compound	space group	system	theory	remark	result	measured
cubic ordered CoSi$_{0.5}$Ge$_{1.5}$	Pn$\bar{3}$m, cubic	-	LAK	-	density of states within about 0.4 eV of the Fermi level 0.395 states/eV per atom	-
tetragonal Pt$_2$AgAu$_5$	I4/mmm, tetragonal	-	HSE06	-	density of states within about 0.4 eV of the Fermi level 0.286 states/eV per atom	-
CaHf2Ir2	Fmmm	-	AM05	-	density of states within about 0.4 eV of the Fermi level 0.608 states/eV per atom	-
orthorhombic MoNbS$_2$Se$_2$	Amm2, orthorhombic	-	r2SCAN	-	density of states within about 0.4 eV of the Fermi level 0.466 states/eV per atom	-
cubic YSc$_3$S$_4$	Pm$\bar{3}$m, cubic	-	r2SCAN	-	density of states within about 0.4 eV of the Fermi level 0.492 states/eV per atom	-
Sc3Pd	Immm	-	BEEF-vdW	-	density of states within about 0.4 eV of the Fermi level 1.131 states/eV per atom	-
tetragonal TiTaSi	P4/nmm, tetragonal	-	PBEsol	-	density of states within about 0.4 eV of the Fermi level 0.571 states/eV per atom; highest zone-centre vibration of the computed cell 389.2 cm⁻¹	-
CuMoO$_4$-III	P$\bar{1}$, triclinic	biaxial ε$_∥$ = -3%, (010) plane	LDA	not the ground state	density of states within about 0.4 eV of the Fermi level 0.392 states/eV per atom; largest spin moment on one atom 0.000 μB	-
hexagonal Ti$_3$C$_2$As	P6$_3$/mmc, hexagonal	-	r2SCAN	-	density of states within about 0.4 eV of the Fermi level 0.419 states/eV per atom	-
tetragonal Ti$_3$MoCuNi	I4/mmm, tetragonal	(110) plane strained biaxially by +2%, remaining dimensions unchanged	HSE06	-	density of states within about 0.4 eV of the Fermi level 0.792 states/eV per atom; energy relative to the unstrained cell 11.42 meV/atom; mean in-plane stress, positive in tension 5.986 GPa	-
trigonal Mo$_2$Al	P$\bar{3}$m1, trigonal	-	HSE06	-	density of states within about 0.4 eV of the Fermi level 0.373 states/eV per atom; highest zone-centre vibration of the computed cell 369.5 cm⁻¹	-
SnPt2S2Te3Se	Cm	-	r²SCAN+D3(BJ)	-	density of states within about 0.4 eV of the Fermi level 0.190 states/eV per atom; highest zone-centre vibration of the computed cell 301.7 cm⁻¹; energy of mixing from SnPt2S2Se4 and SnPt2S2Te4 in the C2/m structure 22.51 meV/atom	-
hexagonal W$_5$MoN$_6$	P$\bar{6}$2m, hexagonal	-	optB88-vdW	-	density of states within about 0.4 eV of the Fermi level 0.549 states/eV per atom	-
monoclinic Pt$_3$S$_2$O$_2$Te$_2$	Cm, monoclinic	-	PBEsol	-	density of states within about 0.4 eV of the Fermi level 0.216 states/eV per atom; shear modulus (Hill average) 39.32 GPa; Young's modulus (Hill average) 100.8 GPa; highest zone-centre vibration of the computed cell 401.5 cm⁻¹; Poisson's ratio (Hill average) 0.281; longitudinal speed of sound in a polycrystal 3.554 km/s	-
TiW3	C2/m	-	LDA	-	density of states within about 0.4 eV of the Fermi level 0.709 states/eV per atom	-
B4Ba2CoIr2Rh	#21	-	optB88-vdW	-	density of states within about 0.4 eV of the Fermi level 0.329 states/eV per atom	-
trigonal TaWMo$_2$S$_8$	P3m1, trigonal	biaxial ε$_∥$ = +0.5%, (0001) plane	rVV10	-	density of states within about 0.4 eV of the Fermi level 0.192 states/eV per atom; energy relative to the unstrained cell 0.717 meV/atom; mean in-plane stress, positive in tension 1.259 GPa	-
tetragonal Ba$_{10}$CaLa	I4/mmm, tetragonal	-	HSE06	-	density of states within about 0.4 eV of the Fermi level 1.222 states/eV per atom; shear modulus (Hill average) 4.80 GPa; Young's modulus (Hill average) 12.13 GPa; highest zone-centre vibration of the computed cell 107.0 cm⁻¹; Poisson's ratio (Hill average) 0.262; longitudinal speed of sound in a polycrystal 2.071 km/s	-
tetragonal Sc$_2$HfIn	P4/mmm, tetragonal	-	HSE06	-	density of states within about 0.4 eV of the Fermi level 0.737 states/eV per atom; highest zone-centre vibration of the computed cell 243.9 cm⁻¹	-
trigonal GaB$_2$N$_2$P	P3m1, trigonal	-	rVV10	-	density of states within about 0.4 eV of the Fermi level 0.105 states/eV per atom	-
MnNi3	R-3m	-	r2SCAN	-	density of states within about 0.4 eV of the Fermi level 0.630 states/eV per atom; spin polarisation near the Fermi level -27.54 %; largest spin moment on one atom 3.610 μB	MnNi3 (Pm-3m): ordered moment = 3.18 μB (powder, for Mn, ordered, W = 0.905, neutron diffraction)
tetragonal WVGe	P4/nmm, tetragonal	-	r2SCAN	-	density of states within about 0.4 eV of the Fermi level 0.687 states/eV per atom; highest zone-centre vibration of the computed cell 344.1 cm⁻¹	-
orthorhombic V$_6$CN$_5$	Amm2, orthorhombic	using the Ta$_6$CN$_5$ cell parameters	PBEsol	-	density of states within about 0.4 eV of the Fermi level 0.345 states/eV per atom	-
tetragonal Sc$_2$Ag$_3$	I4/mmm, tetragonal	-	r²SCAN-L	-	density of states within about 0.4 eV of the Fermi level 0.715 states/eV per atom	-
trigonal HgSnSeTe	P3m1, trigonal	using the HgZnSeTe cell parameters	r2SCAN	-	density of states within about 0.4 eV of the Fermi level 0.206 states/eV per atom	-
tetragonal Mg$_2$Cu$_2$SnSb	P$\bar{4}$m2, tetragonal	-	r2SCAN	-	density of states within about 0.4 eV of the Fermi level 0.240 states/eV per atom	-
monoclinic Sc$_3$Hf$_2$ZrNi$_6$	C2/m, monoclinic	-	r2SCAN	-	density of states within about 0.4 eV of the Fermi level 0.788 states/eV per atom; highest zone-centre vibration of the computed cell 239.8 cm⁻¹	-
monoclinic Y$_6$AlGaSe$_4$	C2/m, monoclinic	biaxial ε$_∥$ = +0.5%, (001) plane	HSE06	-	density of states within about 0.4 eV of the Fermi level 0.193 states/eV per atom; energy relative to the unstrained cell 0.450 meV/atom; mean in-plane stress, positive in tension 0.554 GPa	-
orthorhombic Ti$_6$NbMo$_2$Ni$_3$	Cmmm, orthorhombic	-	r²SCAN+rVV10	-	density of states within about 0.4 eV of the Fermi level 0.961 states/eV per atom; energy of mixing from Ti2NbNi and Ti2MoNi in the P4/mmm structure 11.25 meV/atom	-
orthorhombic SrPdAuSi$_2$	F222, orthorhombic	-	PBEsol	-	density of states within about 0.4 eV of the Fermi level 0.445 states/eV per atom	-
BaTiMnAs2O	Pmmm	-	AM05	-	density of states within about 0.4 eV of the Fermi level 0.578 states/eV per atom; spin polarisation near the Fermi level -6.96 %; largest spin moment on one atom 2.940 μB	-
orthorhombic ZrAu$_2$Al	Immm, orthorhombic	-	AM05	-	density of states within about 0.4 eV of the Fermi level 0.355 states/eV per atom	-